SrBi2O6 (strontium bismuth oxide) (P-31m, trigonal) by r²SCAN → D_calc 6.91 g/cc, energy above the lowest-energy combination of other phases 22 meV atom⁻¹, atomisation energy per atom 4.06 eV per atom
Zn4MnSe4S (Imm2, orthorhombic) by r²SCAN → D_calc 4.90 g/cc, energy above the lowest-energy combination of other phases 13 meV atom⁻¹, atomisation energy per atom 3.11 eV per atom
chalcopyrite ZnSnP2 (I-42d) by r²SCAN → D_calc 4.52 g/cc, energy above the lowest-energy combination of other phases -26 meV atom⁻¹, atomisation energy per atom 3.15 eV per atom [experiment: density = 4.52 g/cm³ (chalcopyrite, 298 K, X-ray)]
Ba3CrO5 (barium chromium oxide) (I4/mcm, tetragonal) by r²SCAN → D_calc 5.81 g/cc, energy above the lowest-energy combination of other phases -9 meV atom⁻¹, atomisation energy per atom 5.43 eV per atom
LaCo3GeC (P6/mmm, hexagonal), no spin by r²SCAN → D_calc 8.65 g/cc, atomisation energy per atom 5.11 eV per atom, DOS(E_F) 0.266 per eV per atom
Sr3ZnNb2O9 (strontium zinc niobium oxide) (P-3m1, trigonal) by r²SCAN → D_calc 5.63 g/cc, energy above the lowest-energy combination of other phases -6 meV atom⁻¹, atomisation energy per atom 6.02 eV per atom [experiment: density = 5.667 g/cm³ (1:2 ordered hexagonal perovskite, theoretical density from lattice parameters)]
In2Nb3S6 (indium niobium sulfide) (P-62m, hexagonal) by r²SCAN → D_calc 4.56 g/cc, energy above the lowest-energy combination of other phases 87 meV atom⁻¹, atomisation energy per atom 4.83 eV per atom, DOS(E_F) 0.57 per eV per atom
SrLaMnSbO6 (Pc, monoclinic) by r²SCAN → D_calc 6.28 g/cc, energy above the lowest-energy combination of other phases 32 meV atom⁻¹, atomisation energy per atom 5.50 eV per atom
beta-LiAsSe2 by r²SCAN+rVV10 → D_calc 4.54 g/cc, energy above the lowest-energy combination of other phases -22 meV atom⁻¹, atomisation energy per atom 3.16 eV per atom
Ba3P4 (barium phosphide) (Fdd2, orthorhombic) by r²SCAN → D_calc 4.18 g/cc, energy above the lowest-energy combination of other phases -34 meV atom⁻¹, atomisation energy per atom 3.98 eV per atom
HgGa2Se3 (mercury gallium selenide) (P21/m, monoclinic) by r²SCAN → D_calc 4.98 g/cc, energy above the lowest-energy combination of other phases 57 meV atom⁻¹, atomisation energy per atom 2.81 eV per atom
K3VO4 (Pnma), no spin by r²SCAN+U → D_calc 2.77 g/cc
ye'elimite (Ca4Al6O12(SO4)) (I-43m) by r²SCAN → D_calc 2.70 g/cc, energy above the lowest-energy combination of other phases 37 meV atom⁻¹, atomisation energy per atom 5.98 eV per atom [experiment: Ca4Al6O12(SO4) (ye'elimite, I4132): density = 2.61 g/cm³ (from unit cell, X-ray)]
half-Heusler LiCdSb by r²SCAN → D_calc 5.36 g/cc, energy above the lowest-energy combination of other phases -47 meV atom⁻¹, atomisation energy per atom 2.21 eV per atom
Hf4GaN2 (Cmcm) by r²SCAN → D_calc 12.89 g/cc, energy above the lowest-energy combination of other phases 51 meV atom⁻¹, atomisation energy per atom 6.71 eV per atom, DOS(E_F) 0.31 per eV per atom
Ba3Bi2TeO9 (P-3c1, trigonal) by r²SCAN → D_calc 7.39 g/cc, energy above the lowest-energy combination of other phases -4 meV atom⁻¹, atomisation energy per atom 4.67 eV per atom
Sr2Zn3Si (strontium zinc silicide) (Imm2, orthorhombic) by r²SCAN → D_calc 4.54 g/cc, energy above the lowest-energy combination of other phases 40 meV atom⁻¹, atomisation energy per atom 2.45 eV per atom, DOS(E_F) 0.68 per eV per atom
VCrGeC (P-3m1) by GGA-PBEsol → D_calc 6.96 g/cc, energy above the lowest-energy combination of other phases 7 meV atom⁻¹, DOS(E_F) 0.79 per eV per atom
BaMnF6 (barium manganese fluoride) (R-3m, rhombohedral) by r²SCAN+U → D_calc 4.61 g/cc, energy above the lowest-energy combination of other phases -200 meV atom⁻¹ [experiment: density = 4.58 g/cm³ (BaGeF6 type, X-ray density)]
CuGeAsTe (Pmn21) by r²SCAN+rVV10 → D_calc 5.86 g/cc, energy above the lowest-energy combination of other phases 15 meV atom⁻¹, atomisation energy per atom 3.51 eV per atom, DOS(E_F) 0.15 per eV per atom
BaIrO3 (C2/c) by r²SCAN → D_calc 9.15 g/cc, energy above the lowest-energy combination of other phases 36 meV atom⁻¹, atomisation energy per atom 5.33 eV per atom, DOS(E_F) 0.40 per eV per atom [experiment: density = 9.17 g/cm³ (6H, crystallographic density)]
AgGaTeS (Cc, monoclinic) by r²SCAN+rVV10 → D_calc 5.53 g/cc, energy above the lowest-energy combination of other phases 27 meV atom⁻¹, atomisation energy per atom 3.38 eV per atom
SrZn2O3 (Immm) by r²SCAN+rVV10 → D_calc 6.06 g/cc, energy above the lowest-energy combination of other phases 24 meV atom⁻¹, atomisation energy per atom 4.43 eV per atom
rock-salt SrTe (Fm-3m) by r²SCAN → D_calc 4.74 g/cc, energy above the lowest-energy combination of other phases -338 meV atom⁻¹, atomisation energy per atom 4.07 eV per atom [experiment: density = 4.83 g/cm³ (rock-salt), cohesive energy = 165 kcal/mol, or 3.58 eV per atom]
pyrochlore Lu2V2O7 (Fd-3m) by r²SCAN+U → D_calc 7.71 g/cc, energy above the lowest-energy combination of other phases 35 meV atom⁻¹
LaMnSi (lanthanum manganese silicide) (P4/nmm, tetragonal) by r²SCAN → D_calc 5.54 g/cc, energy above the lowest-energy combination of other phases -43 meV atom⁻¹, atomisation energy per atom 4.55 eV per atom
Ti3Fe intermetallic (Fm-3m, cubic) by r²SCAN → D_calc 5.34 g/cc, energy above the lowest-energy combination of other phases 106 meV atom⁻¹, atomisation energy per atom 4.69 eV per atom, DOS(E_F) 0.74 per eV per atom
A15 Ti3Au by GGA-PBEsol → D_calc 8.83 g/cc, energy above the lowest-energy combination of other phases -135 meV atom⁻¹, DOS(E_F) 0.87 per eV per atom
ordered Ga0.5Al0.5Sb (P-4m2, tetragonal) by r²SCAN → D_calc 4.84 g/cc, energy above the lowest-energy combination of other phases 3 meV atom⁻¹, atomisation energy per atom 3.13 eV per atom
MnN (manganese nitride) (F-43m, cubic) by r²SCAN+rVV10 → D_calc 5.27 g/cc, energy above the lowest-energy combination of other phases 173 meV atom⁻¹, atomisation energy per atom 4.62 eV per atom, DOS(E_F) 0.70 per eV per atom
Sc2OsAu intermetallic (Fm-3m, cubic) by r²SCAN → D_calc 11.20 g/cc, energy above the lowest-energy combination of other phases 98 meV atom⁻¹, atomisation energy per atom 5.53 eV per atom, DOS(E_F) 0.56 per eV per atom
Ti2MoAl intermetallic (P4/mmm, tetragonal) by r²SCAN → D_calc 5.66 g/cc, energy above the lowest-energy combination of other phases -17 meV atom⁻¹, atomisation energy per atom 5.01 eV per atom, DOS(E_F) 0.58 per eV per atom